Simulation summary

Formula	Space group	Case	Theory	Remark	Result
monoclinic Ga$_2$O$_3$	-	potassium interstitial, with the pure elements as reservoirs	hybrid DFT (HSE06)	a lower state may be missing; not checked against measurements	formation energy with Fermi level in mid gap 3.27 eV; most stable charge with Fermi level in mid gap 1 e; formation energy with Fermi level at valence band top (charge +1) 1.16 eV
rhombohedral ZnInGaO$_4$	R3m	iron on the indium site, ordered model, charge +2, 3 unpaired electrons	DFT (PBEsol)	its small supercell probably lowers the symmetry	distance from Fe to O (the 2 nearest O) 1.90 Å; stretching force constant between Fe and O (the 2 nearest O) 4.1 eV/Å²; distance from Fe to O (the 3rd nearest O) 1.91 Å; stretching force constant between Fe and O (the 3rd nearest O) 3.4 eV/Å²; distance from Fe to O (the 4th to 5th nearest O) 1.93 Å; stretching force constant between Fe and O (the 4th to 5th nearest O) 2.5 eV/Å²
gaseous InBr3(py)	-	name: tribromo(pyridine)indium	B2GP-PLYP-D3(BJ)//ωB97X-D3(BJ)	not checked against measurements	vertical ionization energy 9.82 eV; adiabatic ionization energy 8.99 eV; vertical electron affinity 0.69 eV; adiabatic electron affinity 1.23 eV; anion vertical detachment energy 1.54 eV
rocksalt TiN	Fm$\bar{3}$m	titanium vacancy defect neighboring palladium on the titanium site, in the lowest form on its migration path	RPBE	a rival form or path lies close; not checked against measurements	lowest principal value of the elastic dipole (positive if it expands the crystal) 2.8 eV; middle principal value of the elastic dipole (positive if it expands the crystal) 6.3 eV; highest principal value of the elastic dipole (positive if it expands the crystal) 7.3 eV